compound; symmetry; system; method; remark; result
ordered InAs0.25P0.75; P-43m; interstitial Ar (Ar(i)), an ordered alloy; r2SCAN+rVV10 with HSE06 band edges; "the carriers may be the host's own; a lower state may be missing"; no-phonon line energy for hole trapping by the defect in charge state +1 0.66 eV
cristobalite-like GeSe2; I-42d; Pd incorporated on the Ge sublattice (Pd(Ge)); DD-RSH-CAM; -; "no-phonon line energy for hole trapping by the defect in charge state -2 1.74 eV; E_rel (h⁺ capture at q = -2) 0.37 eV; mean phonon energy Eph for capture of a hole by the -2 charge state 18 meV; lower bound on the Huang–Rhys factor S for hole capture in charge state -2 20.5; classical activation energy for non-radiative capture of a hole by the defect with charge -2 1.29 eV; PL band maximum ħω_max for radiative capture of a VBM hole in charge state -2 1.38 eV"
rhombohedral AlLaO3; R-3c; Co incorporated on the Al sublattice (Co(Al)); HSE06; this method missed its lab check on levels; "E_ZPL (electron capture, initial charge +1) 4.51 eV; relaxation energy for electron capture in charge state +1 0.82 eV; ⟨ħω⟩ (e⁻ capture, initial q = +1) 78 meV; lower-bound Huang-Rhys factor for capture of an electron by the defect with charge +1 10.6; classical barrier for electron capture by multiphonon emission at a center of charge +1 4.14 eV; luminescence band maximum for radiative capture of an electron by the defect with charge +1 3.69 eV"
zinc-blende CdTe; F-43m; Rh on Cd's site; HSE06; -; "no-phonon line energy for hole trapping by the defect in charge state -1 1.22 eV; E_rel (h⁺ capture at q = -1) 0.25 eV; mean phonon energy Eph for capture of a hole by the -1 charge state 13 meV; lower bound on the Huang–Rhys factor S for hole capture in charge state -1 20.2; classical activation energy for non-radiative capture of a hole by the defect with charge -1 0.92 eV; PL band maximum ħω_max for radiative capture of a VBM hole in charge state -1 0.97 eV"
alpha-As2Se3; -; Gd incorporated on the As sublattice (Gd(As)), on the 4e site with 3 Se neighbours at a mean 2.42 Å; r2SCAN+rVV10 with HSE06 band edges; -; E_ZPL (electron capture, initial charge +2) 1.46 eV
ordered In0.5Al0.5P; P-4m2; Zr incorporated on the In sublattice (Zr(In)); HSE06; "a lower state may be missing; this method missed its lab check on levels"; "no-phonon line energy for hole trapping by the defect in charge state 0 1.47 eV; E_rel (h⁺ capture at q = 0) 0.16 eV; mean phonon energy Eph for capture of a hole by the 0 charge state 41 meV; lower bound on the Huang–Rhys factor S for hole capture in charge state 0 3.9; classical activation energy for non-radiative capture of a hole by the defect with charge 0 2.71 eV; PL band maximum ħω_max for radiative capture of a VBM hole in charge state 0 1.31 eV"
zinc-blende ZnS; F-43m; Pb on Zn's site; DD-RSH-CAM; -; "E_ZPL (electron capture, initial charge +1) 2.39 eV; relaxation energy for electron capture in charge state +1 0.50 eV; ⟨ħω⟩ (e⁻ capture, initial q = +1) 37 meV; lower-bound Huang-Rhys factor for capture of an electron by the defect with charge +1 13.5; classical barrier for electron capture by multiphonon emission at a center of charge +1 1.79 eV; luminescence band maximum for radiative capture of an electron by the defect with charge +1 1.89 eV"
Bi3SbTe6; R-3m; interstitial Ta (Ta(i)), an ordered alloy; DD-RSH-CAM; "a charge may not be stable; a lower state may be missing; this method missed its lab check on levels"; "E_ZPL (electron capture, initial charge +2) 0.28 eV; relaxation energy for electron capture in charge state +2 0.10 eV; luminescence band maximum for radiative capture of an electron by the defect with charge +2 0.18 eV; PL band width W(300 K) for electron capture by the +2 state 0.17 eV"
ordered In0.25Al0.75As; P-43m; Hf incorporated on the Al sublattice (Hf(Al)), an ordered alloy; HSE06; this method missed its lab check on levels; "no-phonon line energy for hole trapping by the defect in charge state 0 1.64 eV; E_rel (h⁺ capture at q = 0) 0.12 eV; PL band maximum ħω_max for radiative capture of a VBM hole in charge state 0 1.52 eV; emission linewidth at 300 K for hole capture by the 0 charge state 0.19 eV"
ordered AlSb0.5As0.5; P-4m2; Ca incorporated on the Al sublattice (Ca(Al)), an ordered alloy; HSE06; "not converged with the cell's size; a lower state may be missing; not checked against measurements"; "E_ZPL (electron capture, initial charge 0) 0.96 eV; relaxation energy for electron capture in charge state 0 0.25 eV; ⟨ħω⟩ (e⁻ capture, initial q = 0) 30 meV; lower-bound Huang-Rhys factor for capture of an electron by the defect with charge 0 8.4; classical barrier for electron capture by multiphonon emission at a center of charge 0 0.50 eV; luminescence band maximum for radiative capture of an electron by the defect with charge 0 0.71 eV"
ordered In0.25Al0.75P; P-43m; Nb incorporated on the Al sublattice (Nb(Al)), an ordered alloy; r2SCAN with HSE06 band edges; -; "E_ZPL (electron capture, initial charge +1) 1.29 eV; relaxation energy for electron capture in charge state +1 0.13 eV; ⟨ħω⟩ (e⁻ capture, initial q = +1) 38 meV; lower-bound Huang-Rhys factor for capture of an electron by the defect with charge +1 3.5; classical barrier for electron capture by multiphonon emission at a center of charge +1 2.49 eV; PL band width W(300 K) for electron capture by the +1 state 0.21 eV"
CuAu-ordered Ga0.5Al0.5As; P-4m2; Ir incorporated on the Ga sublattice (Ir(Ga)), an ordered alloy; DD-RSH-CAM; -; "no-phonon line energy for hole trapping by the defect in charge state -1 1.02 eV; E_rel (h⁺ capture at q = -1) 0.16 eV; mean phonon energy Eph for capture of a hole by the -1 charge state 31 meV; lower bound on the Huang–Rhys factor S for hole capture in charge state -1 5.1; classical activation energy for non-radiative capture of a hole by the defect with charge -1 1.16 eV; PL band maximum ħω_max for radiative capture of a VBM hole in charge state -1 0.86 eV"
Si2CN4; Aea2; interstitial Co (Co(i)); DD-RSH-CAM; "a lower state may be missing; this method missed its lab check on levels"; "E_ZPL (electron capture, initial charge +2) 3.79 eV; relaxation energy for electron capture in charge state +2 0.75 eV; ⟨ħω⟩ (e⁻ capture, initial q = +2) 119 meV; lower-bound Huang-Rhys factor for capture of an electron by the defect with charge +2 6.3; classical barrier for electron capture by multiphonon emission at a center of charge +2 3.09 eV; luminescence band maximum for radiative capture of an electron by the defect with charge +2 3.04 eV"
rhombohedral Bi2Se3; R-3m; Au on Bi's site; r2SCAN+rVV10 with HSE06 band edges; this method missed its lab check on levels; "E_ZPL (electron capture, initial charge +2) 0.42 eV; relaxation energy for electron capture in charge state +2 0.22 eV; ⟨ħω⟩ (e⁻ capture, initial q = +2) 16 meV; lower-bound Huang-Rhys factor for capture of an electron by the defect with charge +2 13.9; classical barrier for electron capture by multiphonon emission at a center of charge +2 0.04 eV"
Al7BN8; Cm; K incorporated on the Al sublattice (K(Al)), an ordered alloy, on the 4b site with 4 N neighbours at a mean 1.90 Å; DD-RSH-CAM; a lower state may be missing; "E_ZPL (electron capture, initial charge -1) 3.26 eV; relaxation energy for electron capture in charge state -1 0.93 eV; ⟨ħω⟩ (e⁻ capture, initial q = -1) 80 meV; lower-bound Huang-Rhys factor for capture of an electron by the defect with charge -1 11.7; classical barrier for electron capture by multiphonon emission at a center of charge -1 1.45 eV; luminescence band maximum for radiative capture of an electron by the defect with charge -1 2.32 eV"
MgZnO2; Pmc21; Bi on Zn's site, an ordered alloy; r2SCAN with HSE06 band edges; an unsure finite-size correction; "E_ZPL (electron capture, initial charge +2) 3.13 eV; relaxation energy for electron capture in charge state +2 0.74 eV; ⟨ħω⟩ (e⁻ capture, initial q = +2) 70 meV; lower-bound Huang-Rhys factor for capture of an electron by the defect with charge +2 10.5; classical barrier for electron capture by multiphonon emission at a center of charge +2 1.94 eV; PL band width W(300 K) for electron capture by the +2 state 0.57 eV"
ferroelectric TaLiO3; R3c; interstitial Ag (Ag(i)); r2SCAN with HSE06 band edges; "a lower state may be missing; a charge may not be stable; the guest may have taken a host atom's site"; "E_ZPL (electron capture, initial charge +2) 3.62 eV; relaxation energy for electron capture in charge state +2 1.20 eV; ⟨ħω⟩ (e⁻ capture, initial q = +2) 54 meV; lower-bound Huang-Rhys factor for capture of an electron by the defect with charge +2 22.1; classical barrier for electron capture by multiphonon emission at a center of charge +2 1.22 eV; PL band width W(300 K) for electron capture by the +2 state 0.68 eV"
YAl3N4; Cm; Rh on Y's site, an ordered alloy; r2SCAN with HSE06 band edges; -; "no-phonon line energy for hole trapping by the defect in charge state 0 1.89 eV; E_rel (h⁺ capture at q = 0) 0.47 eV; mean phonon energy Eph for capture of a hole by the 0 charge state 73 meV; lower bound on the Huang–Rhys factor S for hole capture in charge state 0 6.4; classical activation energy for non-radiative capture of a hole by the defect with charge 0 1.08 eV; emission linewidth at 300 K for hole capture by the 0 charge state 0.46 eV"
HfSiO4; I4_1/amd; vanadium incorporated on the Si sublattice; HSE06; this method missed its lab check on levels; "E_ZPL (electron capture, initial charge +1) 4.02 eV; relaxation energy for electron capture in charge state +1 1.29 eV; ⟨ħω⟩ (e⁻ capture, initial q = +1) 101 meV; lower-bound Huang-Rhys factor for capture of an electron by the defect with charge +1 12.8; classical barrier for electron capture by multiphonon emission at a center of charge +1 1.46 eV; luminescence band maximum for radiative capture of an electron by the defect with charge +1 2.74 eV"
ordered Hf0.5Zr0.5O2; P2_1; Er incorporated on the Hf sublattice (Er(Hf)), an ordered alloy; r2SCAN with HSE06 band edges + a polaron self-interaction correction; "a charge may not be stable; this method missed its lab check on levels"; "E_ZPL (electron capture, initial charge 0) 4.89 eV; relaxation energy for electron capture in charge state 0 1.12 eV; ⟨ħω⟩ (e⁻ capture, initial q = 0) 52 meV; lower-bound Huang-Rhys factor for capture of an electron by the defect with charge 0 21.6; classical barrier for electron capture by multiphonon emission at a center of charge 0 3.17 eV; PL band width W(300 K) for electron capture by the 0 state 0.65 eV"
Mg3CdTe4; P-43m; Na on Cd's site, an ordered alloy; DD-RSH-CAM; "not converged with the cell's size; a lower state may be missing; a charge may not be stable; this method missed its lab check on levels"; "E_ZPL (electron capture, initial charge 0) 2.77 eV; relaxation energy for electron capture in charge state 0 0.46 eV; ⟨ħω⟩ (e⁻ capture, initial q = 0) 23 meV; lower-bound Huang-Rhys factor for capture of an electron by the defect with charge 0 20.3; classical barrier for electron capture by multiphonon emission at a center of charge 0 2.89 eV; luminescence band maximum for radiative capture of an electron by the defect with charge 0 2.31 eV"
α-MoO3; -; Br incorporated on the O sublattice (Br(O)), on the 4c site with 1 Mo neighbours at a mean 1.67 Å; DD-RSH-CAM; "a lower state may be missing; the carriers may be the host's own; a charge may not be stable; this method missed its lab check on levels"; "no-phonon line energy for hole trapping by the defect in charge state 0 2.91 eV; E_rel (h⁺ capture at q = 0) 0.71 eV; mean phonon energy Eph for capture of a hole by the 0 charge state 83 meV; lower bound on the Huang–Rhys factor S for hole capture in charge state 0 8.5; classical activation energy for non-radiative capture of a hole by the defect with charge 0 1.72 eV; PL band maximum ħω_max for radiative capture of a VBM hole in charge state 0 2.20 eV"
2H-MoTe2; -; interstitial Al (Al(i)); HSE06; "a lower state may be missing; may be too deep; this method missed its lab check on levels"; "E_ZPL (electron capture, initial charge 0) 0.80 eV; relaxation energy for electron capture in charge state 0 0.04 eV; luminescence band maximum for radiative capture of an electron by the defect with charge 0 0.76 eV; PL band width W(300 K) for electron capture by the 0 state 0.11 eV"
t-HfO2; -; Ni incorporated on the Hf sublattice (Ni(Hf)); r2SCAN with HSE06 band edges; this method missed its lab check on levels; "E_ZPL (electron capture, initial charge -1) 4.27 eV; relaxation energy for electron capture in charge state -1 1.47 eV; ⟨ħω⟩ (e⁻ capture, initial q = -1) 41 meV; lower-bound Huang-Rhys factor for capture of an electron by the defect with charge -1 36.3; classical barrier for electron capture by multiphonon emission at a center of charge -1 1.33 eV; PL band width W(300 K) for electron capture by the -1 state 0.71 eV"
WO3; P2_1/c; Ba incorporated on the W sublattice (Ba(W)); r2SCAN with HSE06 band edges; -; no-phonon line energy for hole trapping by the defect in charge state -4 1.81 eV
ordered Ga0.5Al0.5Sb; P-4m2; interstitial Mn (Mn(i)), an ordered alloy; DD-RSH-CAM; "a lower state may be missing; this method missed its lab check on levels"; "no-phonon line energy for hole trapping by the defect in charge state +1 0.71 eV; E_rel (h⁺ capture at q = +1) 0.06 eV; PL band maximum ħω_max for radiative capture of a VBM hole in charge state +1 0.66 eV; emission linewidth at 300 K for hole capture by the +1 charge state 0.13 eV"
Ge4Se3S; P-1; In on Ge's site, an ordered alloy, on the 2i site with 1 S + 2 Se neighbours at a mean 2.53 Å; r2SCAN+rVV10 with HSE06 band edges; this method missed its lab check on levels; "E_ZPL (electron capture, initial charge 0) 0.96 eV; relaxation energy for electron capture in charge state 0 0.22 eV; ⟨ħω⟩ (e⁻ capture, initial q = 0) 22 meV; lower-bound Huang-Rhys factor for capture of an electron by the defect with charge 0 9.9; classical barrier for electron capture by multiphonon emission at a center of charge 0 0.64 eV; PL band width W(300 K) for electron capture by the 0 state 0.26 eV"
BN; F-43m; Ag incorporated on the B sublattice (Ag(B)); r2SCAN with HSE06 band edges + a polaron self-interaction correction; -; "E_ZPL (electron capture, initial charge -1) 1.74 eV; relaxation energy for electron capture in charge state -1 0.41 eV; ⟨ħω⟩ (e⁻ capture, initial q = -1) 141 meV; lower-bound Huang-Rhys factor for capture of an electron by the defect with charge -1 2.9; classical barrier for electron capture by multiphonon emission at a center of charge -1 1.10 eV; PL band width W(300 K) for electron capture by the -1 state 0.57 eV"
ordered Mg0.5Zn0.5Se; P-4m2; Bi incorporated on the Zn sublattice (Bi(Zn)), an ordered alloy; DD-RSH-CAM; -; "no-phonon line energy for hole trapping by the defect in charge state 0 2.65 eV; E_rel (h⁺ capture at q = 0) 0.83 eV; mean phonon energy Eph for capture of a hole by the 0 charge state 17 meV; lower bound on the Huang–Rhys factor S for hole capture in charge state 0 47.6; classical activation energy for non-radiative capture of a hole by the defect with charge 0 1.01 eV; PL band maximum ħω_max for radiative capture of a VBM hole in charge state 0 1.83 eV"
cubic CeO2; -; Ru atom occupying a Ce lattice site; HSE06; -; "no-phonon line energy for hole trapping by the defect in charge state +1 2.05 eV; E_rel (h⁺ capture at q = +1) 1.25 eV; mean phonon energy Eph for capture of a hole by the +1 charge state 55 meV; lower bound on the Huang–Rhys factor S for hole capture in charge state +1 22.8; classical activation energy for non-radiative capture of a hole by the defect with charge +1 0.13 eV; PL band maximum ħω_max for radiative capture of a VBM hole in charge state +1 0.80 eV"
luzonite Ga0.75Al0.25As; P-43m; Rh incorporated on the Ga sublattice (Rh(Ga)), an ordered alloy; DD-RSH-CAM; -; E_ZPL (electron capture, initial charge 0) 1.20 eV
CaF2; Fm-3m; Au on Ca's site; r2SCAN with HSE06 band edges; this method missed its lab check on levels; "E_ZPL (electron capture, initial charge 0) 5.08 eV; relaxation energy for electron capture in charge state 0 2.13 eV; ⟨ħω⟩ (e⁻ capture, initial q = 0) 48 meV; lower-bound Huang-Rhys factor for capture of an electron by the defect with charge 0 44.4; classical barrier for electron capture by multiphonon emission at a center of charge 0 1.02 eV; PL band width W(300 K) for electron capture by the 0 state 0.88 eV"